Computed values

LDA on r²SCAN geometries run on vanadium (space group Im3̄m, No. 229), glide on (110) with slip vector 1/2[11̄1], under 3% tensile strain along the plane's normal, counting the work against that constant stress (remark: not checked against measurements) finished: γ_us (normal relaxation only) = 683 mJ/m²
r2SCAN meta-GGA run on ruthenium aluminide (space group Pm3̄m, No. 221), glide on (110) with slip vector 1/2[11̄1], under 2% compressive biaxial strain in the plane (remark: not checked against measurements; this method probably overstates the magnetism) finished: unstable SFE with both in-plane and out-of-plane relaxation = 985 mJ/m², position of the unstable stacking fault as a fraction of the slip vector (normal and lateral relaxation) = 0.43
r2SCAN meta-GGA run on cadmium telluride (space group F4̄3m, No. 216), glide on (111) with slip vector 1/6[112̄], in the glide set, under 2% compressive biaxial strain in the plane (remark: not checked against measurements) finished: γ_us (normal relaxation only) = 539 mJ/m², normalized displacement at the GSFE curve maximum, with atoms relaxed only normal to the fault plane = 0.5, peak restoring shear stress from the GSFE curve, normal-only relaxation = 6.93 GPa, generalised stacking fault energy at complete slip, with relaxation restricted to the normal direction = 9.2 mJ/m²
HSE06 on r²SCAN geometries run on gallium phosphide (space group P6₃mc, No. 186), glide on (0001) with slip vector 1/3[11̄00], in the glide set (remark: not checked against measurements) finished: γ_us (normal relaxation only) = 1435 mJ/m², generalised stacking fault energy at complete slip, with relaxation restricted to the normal direction = -28.3 mJ/m²
RPBE on r²SCAN geometries run on cobalt disilicide (space group Fm3̄m, No. 225), [100](001) slip, between atomic planes 1.36 Å apart, under 2% compressive biaxial strain in the plane (remark: not checked against measurements) finished: γ_us (normal relaxation only) = 1864 mJ/m²
HSE06 on r²SCAN geometries run on aluminum phosphide (space group F4̄3m, No. 216), glide on (111) with slip vector 1/2[11̄0], in the glide set (remark: not checked against measurements) finished: γ_us (normal relaxation only) = 4514 mJ/m²
HSE06 on r²SCAN geometries run on silicon carbide (space group P6₃mc, No. 186), glide on (0001) with slip vector 1/3[1̄100], 4H polytype, in the glide set, with 2×10²⁰ free electrons per cm³ (remark: not checked against measurements) finished: γ_us (normal relaxation only) = 3167 mJ/m², generalised stacking fault energy at complete slip, with relaxation restricted to the normal direction = -2.7 mJ/m²
RPBE on r²SCAN geometries run on ruthenium (space group P6₃/mmc, No. 194), glide on (0001) with slip vector 1/3[11̄00] (remark: not checked against measurements) finished: γ_us (normal relaxation only) = 916 mJ/m², generalised stacking fault energy at complete slip, with relaxation restricted to the normal direction = 593 mJ/m²
RPBE on r²SCAN geometries run on RuGa (space group Pm3̄m, No. 221), glide on (112) with slip vector 1/2[111̄] (remark: not checked against measurements) finished: γ_us (normal relaxation only) = 789 mJ/m², generalised stacking fault energy at complete slip, with relaxation restricted to the normal direction = 788 mJ/m²
r2SCAN meta-GGA run on copper (space group Fm3̄m, No. 225), glide on (111) with slip vector 1/6[112̄], under 3% tensile strain along the plane's normal, counting the work against that constant stress (remark: not checked against measurements) finished: γ_us (normal relaxation only) = 146 mJ/m², normalized displacement at the GSFE curve maximum, with atoms relaxed only normal to the fault plane = 0.53, peak restoring shear stress from the GSFE curve, normal-only relaxation = 2.95 GPa, generalised stacking fault energy at complete slip, with relaxation restricted to the normal direction = 39.5 mJ/m²
PBEsol on r²SCAN geometries run on BeSe (space group F-43m), slip by 1/2[1-10] on (111), in the shuffle set (remark: not checked against measurements) finished: γ_us (normal relaxation only) = 1351 mJ/m²
r2SCAN meta-GGA run on BAs (space group F-43m), slip by 1/2[1-10] on (111), in the shuffle set, under 2% compressive biaxial strain in the plane (remark: not checked against measurements) finished: unstable SFE with both in-plane and out-of-plane relaxation = 2956 mJ/m², position of the unstable stacking fault as a fraction of the slip vector (normal and lateral relaxation) = 0.5
r2SCAN meta-GGA run on rhodium (space group Fm3̄m, No. 225), glide on (111) with slip vector 1/6[112̄], under 3% compressive strain along the plane's normal, counting the work against that constant stress (remark: not checked against measurements) finished: γ_us (normal relaxation only) = 597 mJ/m², normalized displacement at the GSFE curve maximum, with atoms relaxed only normal to the fault plane = 0.55, peak restoring shear stress from the GSFE curve, normal-only relaxation = 11.26 GPa, generalised stacking fault energy at complete slip, with relaxation restricted to the normal direction = 241 mJ/m²
LDA on r²SCAN geometries run on silicon (space group Fd3̄m, No. 227), glide on (111) with slip vector 1/2[11̄0], in the shuffle set, with 10×10²⁰ free electrons per cm³ (remark: not checked against measurements) finished: γ_us (normal relaxation only) = 1339 mJ/m²
RPBE on r²SCAN geometries run on magnesium (space group P6₃/mmc, No. 194), glide on (101̄1) with slip vector 1/3[1̄21̄0] (remark: not checked against measurements) finished: unstable SFE with both in-plane and out-of-plane relaxation = 277 mJ/m²
LDA on r²SCAN geometries run on Zn (space group P63/mmc), slip by 1/3[1-100] on (0001) (remark: not checked against measurements) finished: γ_us (normal relaxation only) = 161 mJ/m², generalised stacking fault energy at complete slip, with relaxation restricted to the normal direction = 131 mJ/m²